Calculated properties

With r2SCAN meta-GGA, we obtain for interstitial Al in α-Al2O3 (space group R-3c) (net spin 1 μB at charge 0 and 0 μB at charge -1, in a metastable form at charge 0) (remark: this method missed its lab check) a (0/−1) CTL above the VBM of 6.43 eV and a (0/−1) CTL below the CBM of 0.72 eV.
Calculations on C_{O}–V_{O} in beta-Ga2O3 (O sites with 3 Ga ligands, mean bond length 1.91 Å, and 4 Ga ligands, mean bond length 2.01 Å, net spin moment 0 μB when the charge is 0 and 1 μB when it is -1) with HSE06 hybrid DFT (remark: one charge is never the lowest (negative U)) yield a (0/−1) CTL above the VBM of 3.88 eV and a (0/−1) CTL below the CBM of 0.32 eV.
Calculations on one additional Mo atom in an amorphous SiOₓ network with x = 1.75 (averaged over the lowest-energy site in each cell) with DD-PBE0 on r2SCAN geometries (remark: not checked against measurements; the glass is a bond-switching model) yield a (+3/+2) CTL above the VBM of 0.29 eV, a (+2/+1) CTL above the VBM of 2.62 eV and a (+1/0) CTL above the VBM of 4.17 eV.
Calculations on Fe interstitial inside the layer of free-standing monolayer 1T-PtSe2 with r2SCAN+rVV10 with spin–orbit coupling (remark: such values missed their lab check) yield a (+1/0) CTL above the VBM of 0.11 eV, a (+1/0) CTL below the CBM of 1.29 eV, a (+1/0) charge transition level relative to the vacuum level of -5.64 eV, a (0/−1) CTL above the VBM of 1.13 eV, a (0/−1) CTL below the CBM of 0.26 eV and a (0/-1) charge transition level relative to the vacuum level of -4.62 eV.